DFT results

Crystal & Symmetry & Case & Method & Remark & Result \\
\hline
NaAgMnTe2 & P3m1 & Bi substituting for Te (next to 1 Ag and 3 Mn), 1 in 12 & r²SCAN & not the ground state & net spin magnetisation per cell 29 μB; largest atomic spin magnetic moment 4.536 μB \\
Zn$_2$TlCsSb$_2$ & P-3m1 & neutral Zn-site vacancy, periodic cell with 24 atoms & PBEsol & doubtful: the moment doesn't fit the electron count, so bands are partly filled on this k-mesh & net spin magnetisation per cell 0.967 μB; largest atomic spin magnetic moment 0.086 μB \\
VHf$_3$O$_8$ & C2/m & neutral O-site vacancy (site 1 of 3), periodic cell with 36 atoms & HSE06 & - & net spin magnetisation per cell 5 μB; largest atomic spin magnetic moment 1.626 μB \\
H$_2$MnP$_2$O$_7$ & C2/c & substitutional Si on the P site, site fraction 1/8 & r²SCAN & - & net spin magnetisation per cell 19 μB; largest atomic spin magnetic moment 4.311 μB \\
wolframite-type MgWO4 & P2/c & As substituting for W, 1 in 8 & LDA & - & net spin magnetisation per cell 1 μB; largest atomic spin magnetic moment 0.363 μB \\
ordered Sc$_{0.5}$Al$_{0.5}$N & P4mm & neutral Al-site vacancy (site 2 of 3), periodic cell with 48 atoms & PBEsol & doubtful & net spin magnetisation per cell 1.089 μB \\
ordered Cd$_{1.5}$Zn$_{0.5}$SnO$_4$ & Imm2 & substitutional Ga on the Sn site, site fraction 1/4 & r²SCAN & - & net spin magnetisation per cell 1 μB; largest atomic spin magnetic moment 0.177 μB \\
NiTa2O6 & P42/mnm & Sb substituting for Ta, 1 in 8 & PBEsol & - & net spin magnetisation per cell 8 μB; largest atomic spin magnetic moment 1.569 μB \\
fergusonite NbLaO$_4$ & - & substitutional Y on the Nb site, site fraction 1/4 & optB86b-vdW & - & net spin magnetisation per cell 1.999 μB; largest atomic spin magnetic moment 0.443 μB \\
ferroelectric LiTaO3 & R3c & Sc substituting for Li, 1 in 8 & PBEsol & doubtful & net spin magnetisation per cell 0.194 μB; largest atomic spin magnetic moment 0.021 μB \\
hexagonal LiO & P6$_3$/mmc & substitutional Pb on the Li site (site 1 of 2), site fraction 1/36 & OFR2 & - & net spin magnetisation per cell 1 μB; largest atomic spin magnetic moment 0.077 μB \\
Ti$_2$LaKO$_6$ & P4/mmm & substitutional N on the O site (site 3 of 3), 4.17% N doping & SCAN & - & net spin magnetisation per cell 1 μB; largest atomic spin magnetic moment 0.560 μB \\
VSrNaF$_6$ & P312 & neutral F-site vacancy, periodic cell with 27 atoms & r²SCAN & - & net spin magnetisation per cell 7 μB; largest atomic spin magnetic moment 2.076 μB \\
Cs2MoOBr5 & I4mm & S substituting for O, 1 in 4 & LDA & - & net spin magnetisation per cell 4 μB; largest atomic spin magnetic moment 0.994 μB \\
β-RbSiH$_3$ & - & neutral H-site vacancy (site 2 of 2), periodic cell with 30 atoms & PBEsol & - & net spin magnetisation per cell 1 μB; largest atomic spin magnetic moment 0.061 μB \\
Ga$_3$AsSb$_2$ & Pmm2 & neutral Sb-site vacancy (site 2 of 3), periodic cell with 24 atoms & r²SCAN & doubtful & net spin magnetisation per cell 0.445 μB; largest atomic spin magnetic moment 0.056 μB \\
SbVO$_4$ & I4$_1$md & neutral vanadium antisite on the Sb site, periodic cell with 24 atoms & PBE0 & - & net spin magnetisation per cell 8 μB; largest atomic spin magnetic moment 1.631 μB \\
ZnCu$_2$SiSe$_4$ & Pmn2$_1$ & substitutional Sb on the Si site, site fraction 1/4 & r²SCAN & - & net spin magnetisation per cell 0.989 μB; largest atomic spin magnetic moment 0.126 μB \\
BiSnSbTe$_4$ & - & neutral Te antisite on the Sb site in a sheet, periodic cell with 28 atoms & HISS & doubtful & net spin magnetisation per cell 1 μB; largest atomic spin magnetic moment 0.342 μB \\
hexagonal GaInO$_3$ & - & substitutional Ta on the Ga site, site fraction 1/6 & r²SCAN & doubtful: the moment doesn't fit the electron count, so bands are partly filled on this k-mesh & net spin magnetisation per cell 0.563 μB; largest atomic spin magnetic moment 0.173 μB \\
M-TaGdO$_4$ & - & substitutional Nb on the Ta site, site fraction 1/4 & r²SCAN & - & net spin magnetisation per cell 28 μB; largest atomic spin magnetic moment 6.751 μB \\
ordered Ga$_{0.75}$Al$_{0.25}$Se$_{0.5}$S$_{0.5}$ & P3m1 & neutral Al-site vacancy, periodic cell with 32 atoms & HSE06+D3(BJ) & doubtful & net spin magnetisation per cell 1 μB \\
double perovskite NaCs$_2$SbCl$_6$ & Fm-3m & neutral interstitial Na, periodic cell with 30 atoms & PBEsol & - & net spin magnetisation per cell 1 μB; largest atomic spin magnetic moment 0.353 μB \\
BiSbSeTe2 & - & Br substituting for Te (next to 3 Bi) in a sheet, 12.5% Br & HSE06 & doubtful & net spin magnetisation per cell 0.500 μB; largest atomic spin magnetic moment 0.051 μB \\